First-principles data

Task: estimate the EAM (force field) result for Co3Fe5 [Im-3m, No. 229] (biaxially strained by -0.8% in the (001) plane).
Answer: total energy per atom referenced to zero strain 0.683 meV per atom and half-trace of the in-plane stress tensor (compression negative) -1.183 GPa

Experiment gives AlFe3 (Fm-3m) a saturation moment per atom of 1.3 μB.
Q: What does LDA give for L12 AlFe3 [Pm-3m, No. 221] (spins antiparallel between neighbouring (111) planes)?
A: The net magnetization is 0.00 μB/atom.

Task: estimate the PBEsol result for ordered Mg0.5Zn0.5O [Cm, No. 8].
Answer: lattice constant a 16.88 Å, b-axis length 3.268 Å, unit-cell parameter c 5.147 Å, density 4.270 g/cm3, mean nearest-neighbor separation 1.969 Å and β (conventional cell) 90.01 deg

Q: What does PBE give for a sheet of CdI2?
A: The calculated band gap is 2.47 eV.

Task: estimate the HSE06@PBE result for Ba3HfO9Zr2 [Cmmm, No. 65] (biaxially strained by -1.5% in the (001) plane).
Answer: calculated band gap 5.12 eV

Q: What does PBE give for BaMnS3 [P63/mmc, No. 194] (spins antiparallel between neighbouring (0001) planes)?
A: The average volume per atom is 22.5 Å^3/atom.

Task: estimate the PBEsol result for CrLiMg6O8 [P4/mmm, No. 123].
Answer: average volume per atom 9.2 Å^3/atom

Task: estimate the r2SCAN result for Al2C2Cd3Pb3 [P-6m2, No. 187] (3 GPa).
Answer: lattice constant a 4.016 Å, unit-cell parameter c 15.79 Å, density 7.810 g/cm3, mean nearest-neighbor separation 2.411 Å and mean distance between the Pb site and its first-shell neighbors 2.312 Å

Task: estimate the rev-vdW-DF2 result for ordered In0.5Ga0.5Se [P3m1, No. 156] (uniaxial [11-20] strain of +3%, laterally clamped).
Answer: mean nearest-neighbor separation 2.581 Å, shortest In nearest-neighbour distance 2.641 Å and maximum first-shell bond length around indium 2.806 Å

Task: estimate the PBE result for Cs2F6Ti [P-3m1, No. 164] (in the Tl2TiF6 lattice).
Answer: elastic modulus C33 44.77 GPa, elastic modulus C44 17.46 GPa, Poisson's ratio (Voigt–Reuss–Hill average) 0.326, longitudinal sound velocity vl (polycrystalline) 3.617 km/s, transverse sound velocity vt of the polycrystalline aggregate 1.839 km/s and ΘD (elastic) 236.4 K

Q: What does LDA give for ordered Na0.25Rb0.75H [Pmmm, No. 47] (+1% uniaxial strain parallel to [010])?
A: The average volume per atom is 21.8 Å^3/atom.

Task: estimate the r2SCAN result for ordered W0.5Mo0.5S2 [P-6m2, No. 187] (biaxially strained by -1.2% in the (0001) plane).
Answer: electron effective mass m* 0.51 mₑ